Simulation summary

- Pd2AuBi (Fm-3m, No. 225), Si-on-Bi substitution, 1 of 8 replaced: r²SCAN density of states within about 0.4 eV of the Fermi energy 0.344 states/eV per atom
- Hg3Zn2S5 (Cm, No. 8): r²SCAN heat of formation -0.49 eV/atom
- Pd5BiSe2 (I4/mmm, No. 139), free-standing 2D crystal, 2 layers thick: rVV10 (remark: doubtful) density of states within about 0.2 eV of the Fermi energy 0.633 states/eV per atom
- Cs3Ag3As2 (R-3m, No. 166): HSE heat of formation -0.42 eV/atom
- Sn5Se5S (C2/m, No. 12): GGA-PBEsol (remark: without LO-TO splitting) ω_max(Γ) 163 cm^-1
- MgZnO2 (Pmm2): r²SCAN theoretical maximum gap around the Fermi energy 2.230 eV, theoretical HOMO-LUMO gap 2.230 eV; vs observed: Mg0.5Zn0.5O (alloy): band gap 4.5 eV (film)
- TaRuFeAl(110) (F-43m, No. 216), 12.7 Å slab: HISS (remark: doubtful: it includes the strain energy of another functional's geometry) E_surf 3.62 J m⁻²
- LiBa2AgP2(11-20) (P-6m2, No. 187), 6.7 Å slab: r²SCAN conduction band minimum below the vacuum level 1.97 eV